Calculated properties

According to r2SCAN+SOC, Rb$_2$CoMnS$_4$ [Fddd, No. 70] has a magnetic anisotropy constant of 0.055 MJ/m³ and a magnetic anisotropy energy of 0.035 meV per magnetic atom. According to r2SCAN+SOC, CuMnOSe [P4/nmm, No. 129] has a magnetic anisotropy constant of 0.13 MJ/m³ and a magnetic anisotropy energy of 0.029 meV per magnetic atom. At the r2SCAN+SOC level, CoIr$_5$Ga$_6$ [Cmmm, No. 65] shows a magnetic anisotropy constant of 0.095 MJ/m³ and a magnetic anisotropy energy of 0.097 meV per magnetic atom. According to r2SCAN+SOC, FeCoGa$_2$ [I4/mmm, No. 139] has a magnetic anisotropy constant of -0.063 MJ/m³ and a magnetic anisotropy energy of -0.0095 meV per magnetic atom. At the r2SCAN+SOC level, Mn3FeRh4 [Pmmm] shows a magnetic anisotropy constant of 0.26 MJ/m³ and a magnetic anisotropy energy of 0.046 meV per magnetic atom. At the r2SCAN+SOC level, ZrWO$_4$ [I4$_1$/amd, No. 141] shows a magnetic anisotropy constant of 5.91 MJ/m³, a magnetic anisotropy energy of 2.3 meV per magnetic atom, a magnetic anisotropy field of 40 T, a magnetic hardness parameter of 7.42 and a bound on the energy product of 27 kJ/m³. At the r2SCAN+SOC level, Ni3Pt [Cmcm] shows a magnetic anisotropy constant of 1.29 MJ/m³, a magnetic anisotropy energy of 0.13 meV per magnetic atom, a magnetic anisotropy field of 4.9 T, a magnetic hardness parameter of 1.91 and a bound on the energy product of 89 kJ/m³. According to r2SCAN+SOC, CoRh$_5$ [Pmmm, No. 47] has a magnetic anisotropy constant of 0.39 MJ/m³ and a magnetic anisotropy energy of 0.20 meV per magnetic atom. At the r2SCAN+SOC level, Ti$_4$CrZn$_3$ [P4/mmm, No. 123] shows a magnetic anisotropy constant of -0.072 MJ/m³ and a magnetic anisotropy energy of -0.055 meV per magnetic atom. According to r2SCAN+SOC, MnAg$_2$Au$_9$ [P4/mmm, No. 123] has a magnetic anisotropy constant of 0.20 MJ/m³ and a magnetic anisotropy energy of 0.26 meV per magnetic atom. At the r2SCAN+SOC level, Ni$_5$Pt$_6$As [Immm, No. 71] shows a magnetic anisotropy constant of 1.17 MJ/m³, a magnetic anisotropy energy of 0.24 meV per magnetic atom, a magnetic anisotropy field of 6.9 T, a magnetic hardness parameter of 2.86 and a bound on the energy product of 36 kJ/m³. At the r2SCAN+SOC level, Fe5Zn4 [I4/mmm] shows a magnetic anisotropy constant of 0.39 MJ/m³, a magnetic anisotropy energy of 0.055 meV per magnetic atom, a magnetic anisotropy field of 0.73 T, a magnetic hardness parameter of 0.52 and a bound on the energy product of 363 kJ/m³. According to r2SCAN+SOC, VPd$_3$Pt$_4$ [I4/mmm, No. 139] has a magnetic anisotropy constant of 1.19 MJ/m³ and a magnetic anisotropy energy of 0.89 meV per magnetic atom. At the r2SCAN+SOC level, Mn$_2$Pd$_4$Pt$_3$ [C2/m, No. 12] shows a magnetic anisotropy constant of 2.14 MJ/m³ and a magnetic anisotropy energy of 0.90 meV per magnetic atom. According to r2SCAN+SOC, CrRh6Al [P4/mmm] has a magnetic anisotropy constant of 0.32 MJ/m³ and a magnetic anisotropy energy of 0.22 meV per magnetic atom. At the r2SCAN+SOC level, HfFeIn$_5$ [P4/mmm, No. 123] shows a magnetic anisotropy constant of -1.60 MJ/m³ and a magnetic anisotropy energy of -1.5 meV per magnetic atom. According to r2SCAN+SOC, Bi$_2$AlCrO$_6$ [R3, No. 146] has a magnetic anisotropy constant of 0.042 MJ/m³ and a magnetic anisotropy energy of 0.030 meV per magnetic atom. At the r2SCAN+SOC level, YMn4Si2 [Cmmm] shows a magnetic anisotropy constant of 0.24 MJ/m³ and a magnetic anisotropy energy of 0.040 meV per magnetic atom. According to r2SCAN+SOC, MnZrO$_3$ [R$\bar{3}$, No. 148] has a magnetic anisotropy constant of 0.013 MJ/m³ and a magnetic anisotropy energy of 0.0049 meV per magnetic atom. At the r2SCAN+SOC level, BiScCr$_2$O$_6$ [R3, No. 146] shows a magnetic anisotropy constant of -0.10 MJ/m³ and a magnetic anisotropy energy of -0.035 meV per magnetic atom. At the r2SCAN+SOC level, Co$_{14}$NiPt [Amm2, No. 38] shows a magnetic anisotropy constant of 1.32 MJ/m³, a magnetic anisotropy energy of 0.097 meV per magnetic atom, a magnetic anisotropy field of 1.9 T, a magnetic hardness parameter of 0.74 and a bound on the energy product of 609 kJ/m³. At the r2SCAN+SOC level, Fe$_2$PdPt$_6$ [C2/m, No. 12] shows a magnetic anisotropy constant of 3.94 MJ/m³, a magnetic anisotropy energy of 1.6 meV per magnetic atom, a magnetic anisotropy field of 13 T, a magnetic hardness parameter of 2.83 and a bound on the energy product of 123 kJ/m³. According to r2SCAN+SOC, Fe$_3$Ru [Pmmn, No. 59] has a magnetic anisotropy constant of 0.50 MJ/m³ and a magnetic anisotropy energy of 0.052 meV per magnetic atom. At the r2SCAN+SOC level, Ti3MnNi2Ga3 [P-62m] shows a magnetic anisotropy constant of -0.29 MJ/m³ and a magnetic anisotropy energy of -0.038 meV per magnetic atom. At the r2SCAN+SOC level, TiV$_5$Cr$_6$ [Immm, No. 71] shows a magnetic anisotropy constant of 0.0021 MJ/m³ and a magnetic anisotropy energy of 0.0002 meV per magnetic atom. According to r2SCAN+SOC, Hf$_2$FeP$_2$ [P6$_3$/mmc, No. 194] has a magnetic anisotropy constant of 0.82 MJ/m³ and a magnetic anisotropy energy of 0.40 meV per magnetic atom. At the r2SCAN+SOC level, V$_4$FeRu [P4/mmm, No. 123] shows a magnetic anisotropy constant of 0.047 MJ/m³ and a magnetic anisotropy energy of 0.0076 meV per magnetic atom. At the r2SCAN+SOC level, Mn5Ga3 [Cmmm] shows a magnetic anisotropy constant of 0.15 MJ/m³ and a magnetic anisotropy energy of 0.022 meV per magnetic atom. According to r2SCAN+SOC, MnCu$_6$Zn [C2/m, No. 12] has a magnetic anisotropy constant of 0.073 MJ/m³ and a magnetic anisotropy energy of 0.044 meV per magnetic atom. At the r2SCAN+SOC level, Ni$_9$CuSb$_2$ [P4/mmm, No. 123] shows a magnetic anisotropy constant of -0.30 MJ/m³ and a magnetic anisotropy energy of -0.27 meV per magnetic atom. According to r2SCAN+SOC, Ti$_6$Mn$_5$Au [Immm, No. 71] has a magnetic anisotropy constant of 0.24 MJ/m³, a magnetic anisotropy energy of 0.054 meV per magnetic atom, a magnetic anisotropy field of 1.4 T, a magnetic hardness parameter of 1.32 and a bound on the energy product of 35 kJ/m³. At the r2SCAN+SOC level, La$_2$ZrCo$_9$ [R$\bar{3}$m, No. 166] shows a magnetic anisotropy constant of 1.61 MJ/m³, a magnetic anisotropy energy of 0.20 meV per magnetic atom, a magnetic anisotropy field of 5.4 T, a magnetic hardness parameter of 1.90 and a bound on the energy product of 112 kJ/m³.